DFT results

r²SCAN gives Zn replacing Al (site 3 of 4) in AgAl [P3m1, trigonal] (25% Zn) a density of states within about 0.4 eV of the Fermi level of 0.297 states/eV per atom.
LDA predicts that a neutral native Mo interstitial in NbMoSe$_{3}$Te [P3m1, trigonal] (24-atom cell) (remark: doubtful: the average over energy may be far from the value at the Fermi level itself, and can even change the other way) has a density of states within about 0.4 eV of the Fermi level of 0.501 states/eV per atom.
PBEsol predicts that CsCl-type SiRu [Pm$\bar{3}$m, cubic] has a density of states within about 0.4 eV of the Fermi level of 0.154 states/eV per atom.
SCAN gives As replacing Ge (9-fold site) in HfTiSiGe [Pm, monoclinic] (12.5% As) a density of states within about 0.4 eV of the Fermi level of 0.332 states/eV per atom.
PBEsol gives a neutral missing Ti atom (site 1 of 2) in HfWTi$_{2}$O$_{8}$ [Cmm2, orthorhombic] (24-atom cell) a density of states within about 0.4 eV of the Fermi level of 0.000 states/eV per atom.
PBEsol predicts that V$_{6}$HgGe [Pm$\bar{3}$, cubic] (remark: doubtful) has a density of states within about 0.4 eV of the Fermi level of 1.363 states/eV per atom and a spin polarisation near the Fermi level of -2.70 %.
PBE gives S replacing N in delta-HfN (3.7% S) a density of states within about 0.4 eV of the Fermi level of 0.306 states/eV per atom.
PBE+D3 gives a neutral As antisite on the Al site (4-fold site) in Al$_{3}$N$_{2}$As [Imm2, orthorhombic] (30-atom cell) a density of states within about 0.4 eV of the Fermi level of 0.111 states/eV per atom.
PBE gives O replacing N in Hf$_{2}$ZrCN [R3m, rhombohedral] (1 in 7) (remark: doubtful: the average over energy may be far from the value at the Fermi level itself, and can even change the other way) a density of states within about 0.4 eV of the Fermi level of 0.528 states/eV per atom.
PBEsol predicts that MoPt [P-6m2] (under -1% of biaxial strain in the (0001) plane) has a density of states within about 0.4 eV of the Fermi level of 0.776 states/eV per atom.
rev-vdW-DF2 gives rock-salt ScN [Fm$\bar{3}$m, cubic] a density of states within about 0.4 eV of the Fermi level of 0.037 states/eV per atom.
PBEsol predicts that WMo3N4 [P-3m1] has a density of states within about 0.4 eV of the Fermi level of 0.411 states/eV per atom.